Simulation summary

At the PBEsol level, Zr2HfTiSi4 (Pm) (1 + 1 superlattice) shows a density of states within about 0.4 eV of the Fermi energy of 0.335 states/eV per atom.
According to PBEsol, ErVS₄ (I4₁/amd) has a calculated band gap E_g of 0.00 eV.
According to PBEsol, AuCuAgS₂ (Pmmn) (superlattice period 2 + 2) has an average nearest-neighbor distance around Cu (CN = 4) of 2.297 Å.
According to HSE06, TaRu (P4/nmm) has a calculated band gap E_g of 0.00 eV.
At the HSEsol level, TiCoSi (Pnma) shows an average volume per atom of 12.4 Å³/atom.
According to r²SCAN, CuAuAgIn (P2₁/m) (superlattice period 2 + 2) (remark: doubtful: it includes the strain energy of another functional's geometry) has a formation energy of -0.04 eV per atom.
At the HSE12 level, ScAgCuGa (F4̄3m) shows a largest normal-mode wavenumber at the simulation cell's Brillouin-zone center of 236.9 1/cm and an isotropic Poisson ratio (VRH) of 0.366.
According to vdW-DF-cx, SrNiCuAu (Pm) (superlattice period 1 + 1) (remark: doubtful: the average over energy may be far from the value at the Fermi level itself, and can even change the other way) has a density of states within about 0.4 eV of the Fermi energy of 0.559 states/eV per atom.
According to LAK, SnPbBiSbO4Cl2 (Cm) (2 + 2 superlattice) has an average volume per atom of 19.9 Å³/atom.
According to mTASK, ScTlCu₂O₄ (P6̄m2) (superlattice period 2 + 2) has a density of states within about 0.4 eV of the Fermi energy of 0.399 states/eV per atom.
At the PBEsol level, Ag₂ScAlO₄ (P2/c) (superlattice period 2 + 2) shows a CBM effective mass of 0.53 mₑ.
At the PBEsol level, Cu₃In (P6₃/mmc) shows an average volume per atom of 13.7 Å³/atom.